Calculated properties

compound	space group	method	theoretical band gap [eV]
Li2OsSi3	P63/mmc	r2SCAN meta-GGA	0.00
NaSrTaS4	I-4	r2SCANh	2.79